Calculated properties

Compound; Symmetry; System; Theory; Remark; Result
amorphous In-Ga-Zn-O (In:Ga:Zn = 1:3:2); -; "O atom (neighbours Zn at 1.89 Å (which has 3 O), Zn at 1.96 Å (4 O), Zn at 2.00 Å (4 O), Zn at 2.10 Å (4 O); 2.46 Å from the defect) at an O vacancy (charge +2; the missing O was bonded to 1 In, 1 Ga and 2 Zn; nearest metals Ga at 1.9 Å, Zn at 2.3 Å, Zn at 2.3 Å, In at 2.8 Å and Zn at 3.4 Å)"; LAK on r2SCAN geometries; "such values missed their lab check; a learned potential made the glass"; "nuclear quadrupole coupling constant C_Q of ¹⁷O 3.45 MHz; asymmetry parameter η of the electric field gradient tensor 0.35"
MoBr₄ + BCl₃ → MoBr₃Cl + BBrCl₂ (gas-phase ligand exchange); -; -; ωB97M-V//ωB97X-D3(BJ); not checked against measurements; "ΔH of reaction at 298 K 18.2 kJ mol⁻¹; reaction free energy ΔG at 100 °C and 1 bar 8.9 kJ mol⁻¹; reaction free energy ΔG at 200 °C and 1 bar 6.2 kJ mol⁻¹; reaction free energy ΔG at 300 °C and 1 bar 3.5 kJ mol⁻¹; reaction free energy ΔG at 400 °C and 1 bar 0.7 kJ mol⁻¹"
gaseous WF5(NEt2); -; name: (diethylamido)pentafluorotungsten; binary-encounter-Bethe (BEB) theory on G0W0 levels//ωB97X-D3(BJ); not checked against measurements; "total electron-impact ionization cross section at 100 eV 22.7 Å²; total electron-impact ionization cross section at 200 eV 19.6 Å²; total electron-impact ionization cross section at 500 eV 12.3 Å²; total electron-impact ionization cross section at 1000 eV 7.67 Å²"
amorphous In-Ga-Zn-O (In:Ga:Zn = 1:1:4); -; "O atom (bonded to 1 In and 3 Zn; 3.83 Å from the defect) at interstitial H (charge +1; as a hydroxyl; nearest metals Zn at 2.3 Å, Ga at 2.6 Å, Ga at 2.7 Å, In at 2.9 Å and Zn at 2.9 Å)"; r²SCAN; "not checked against measurements; a learned potential made the glass; without the cell's charged background, about 0.2 eV higher per unit of positive charge; with the core hole its sign may differ"; "initial-state contribution to the O 1s binding energy shift from the average over O atoms in the defect-free film -0.05 eV; O 1s binding energy shift in the initial-state approximation, relative to the same atom without the defect 0.04 eV"
boron nitride; #216; copper substituting for boron, charge -1, spin 1/2, about Cs symmetry, nucleus: Cu with 4 N at 1.81 to 1.82 Å, part of the defect and with the most spin; PBEsol on HSE06 geometries; not checked against measurements; nuclear quadrupole coupling constant e²qQ/h of ⁶³Cu 32.3 MHz
Cu; Fm-3m; randomly placed W atoms on Cu sites, 5.8 per 100 lattice sites; PBEsol; -; "typical W–W NN distance 3.21 angstrom; typical dNN(W→Cu) 2.56 angstrom; typical Cu–Cu NN distance 2.50 angstrom"
(OH + H)/Ge(100)-(2×1) (one pair per dimer, all OH on one side of the row); -; "C atom (in C2H5Zn; bonded to 3 H and C) of the adsorbed product of the step O-H* + ZnEt2 → O-ZnEt* + C2H6, adsorbed at an areal density of 0.78/nm²"; HSE06 ΔSCF on r2SCAN+rVV10 geometries; "its lab check passed, but had no case like this; the product may have lower forms"; C 1s core-level binding energy (CLBE, from the surface's pre-adsorption vacuum level, aligned to one measured peak) 289.40 eV
amorphous In-Ga-Zn-O (In:Ga:Zn = 1:2:1); -; "H atom (of a hydroxyl; nearest O at 0.974 and 2.38 Å; its O has In at 2.16 Å (which has 5 O), In at 2.24 Å (5 O), In at 2.65 Å (5 O)) at an O vacancy holding two H (charge +2; as one H on metal and a hydroxyl; the missing O was bonded to 2 In, 1 Ga and 1 Zn; nearest metals Zn at 2.0 Å, In at 2.2 Å, In at 2.3 Å, Ga at 2.5 Å and In at 3.4 Å)"; r²SCAN; "such values missed their lab check, which had only other elements; a learned potential made the glass"; "²H QCC (C_Q) 0.276 MHz; asymmetry parameter η of the electric field gradient tensor 0.05"